DFT results

## reaction Ni(iPr-dad)2(g) + 3/4 [AlH(CH3)2]2(g) → NiAl(s) + 1/2 Al(CH3)3(g) + 4 CH3CH(CH3)NCH2(g) + 1/2 CH3CCH(g), iPr-dad: 1,4-diisopropyl-1,4-diazabutadiene
optB88-vdW//rev-vdW-DF2 results
remark: this method missed its lab check, putting depositions too far uphill
electronic energy of reaction: 1.81 eV
reaction free energy at 200 °C with each gas at 1 bar: -1.11 eV
reaction free energy at 300 °C with each gas at 1 bar: -1.69 eV
reaction free energy at 400 °C with each gas at 1 bar: -2.26 eV

## the gas-phase dissociation SeH(OSiMe3)⁻ → SeH + OSiMe3⁻
ωB97M-V//ωB97X-D3(BJ) results
remark: not checked against measurements
dissociation energy D_0: 0.71 eV

## HfO2 in Pca2_1, Si–Ta defect pair (Si_Hf–Ta_Hf), charge -2, spin 1/2, about C1 symmetry, nucleus: Si with 3 O at 1.75 to 1.83 Å, part of the defect, 3.6 Å from the atom with the most spin
PBEsol on HSE06 geometries results
remark: the electron may be partly the host's own; the isotropic part lacks core polarization
isotropic ²⁹Si hyperfine parameter A_iso: 1.40 MHz
anisotropic HF interaction constant b for ²⁹Si (defined by A∥ = a + 2b): -0.50 MHz

## rearranged form of bare C54-TiSi2(001), after adsorbing 11.5 S per nm², removal of one surface atom as Ti(g), 1.57 nm² cell
rev-vdW-DF2//r2SCAN+rVV10 results
remark: not checked against measurements; a rebuilt layer, which a real surface needn't reach; an upper bound
lowest-energy removal cost among the sites examined, any ligands taken off the surface: 7.55 eV

## non-crystalline In–Ga–Zn oxide with [In]:[Ga]:[Zn] = 4:2:3, O atom (neighbours Zn at 1.96 Å (which has 3 O), Zn at 2.00 Å (4 O), In at 2.16 Å (5 O), In at 2.20 Å (4 O); 2.58 Å from the defect) at an O vacancy (charge 0; the missing O was bonded to 2 In and 1 Zn; nearest metals In at 1.8 Å, Zn at 2.0 Å, In at 2.1 Å, In at 3.5 Å and Ga at 3.5 Å), 1 eV smearing, energy calibration from the experimental ZnO peak position
LAK with a full core hole on r2SCAN geometries results
remark: such values missed their lab check; a learned potential made the glass
rising-edge energy at 0.25 Mb in the O K-edge absorption spectrum: 531.55 eV
centre of gravity of the oxygen K-edge X-ray absorption spectrum over 528–548 eV: 538.47 eV
location of the 1st of 3 maxima in the O K-edge absorption cross-section: 533.5 eV
photon energy of O K-edge absorption peak 2 of 3: 535.8 eV
O K-edge photoabsorption peak location (no. 3 of 3): 546.8 eV

## Ge, In–S defect pair (In_Ge–S_Ge), at the measured lattice, charge 0, spin 1/2, about C3v symmetry, nucleus: In with 3 Ge at 2.56 Å and 1 S at 2.65 Å, part of the defect, 4.03 Å from the atom with the most spin
r2SCAN on HSE06 geometries results
remark: the cell is far too small for this state; sensitive to the k-mesh
Voronoi atomic spin population ρ: 0.007 electrons

## vitreous Hf2Si2O5N2, one H2O molecule, most favorable site in one cell, center to nearest glass atom 2.22 Å before insertion, shortest contact after insertion 1.61 Å for H–O, no thermal motion
r2SCAN+rVV10 results
remark: a learned potential made the glass; bonds of the glass change; for the intact gas, which may also react with the glass
7th highest harmonic frequency of the guest (host atoms fixed): 380 cm⁻¹
8th highest harmonic frequency of the guest (host atoms fixed): 280 cm⁻¹
9th highest harmonic frequency of the guest (host atoms fixed): 180 cm⁻¹

## Si3N4 in P6_3/m, (10-10) cleavage through a layer of interstitial H, beta-Si3N4 lattice, H sheet density of 4.53 per nm², i.e. 1 per 2D primitive cell, cell with no net charge, parted where the atomic layers are 1.24 Å apart, both halves ending in Si
PBEsol on rescaled r2SCAN geometries results
remark: not checked against measurements; may be of another magnetic state; may depend on the slab's thickness
change in relaxed work of separation per H atom (bulk-to-surface segregation energy, negative if embrittling): -3.29 eV
relative change in relaxed work of separation with respect to the pure crystal: -51.6 %
relaxed cleavage energy (sum over both faces): 2.23 J/m²